Simulation summary

Within r2SCAN, AlMg3Sm4 (R-3m) is found to have a shear modulus of 25 GPa and a modulus of elasticity of 64 GPa. Within r2SCAN, β-strontium carbodiimide is found to have a shear modulus of 13 GPa and a modulus of elasticity of 36 GPa. Within r²SCAN+rVV10, face-centered cubic gold is found to have a shear modulus of 21 GPa and a modulus of elasticity of 61 GPa. In the lab, it shows a shear modulus of 28 GPa (fcc, 293 K) and a Young's modulus of 80 GPa (fcc, 293 K). Within r²SCAN+rVV10, Sn2TiO6 (P-42_1m) is found to have a shear modulus of 103 GPa and a modulus of elasticity of 268 GPa.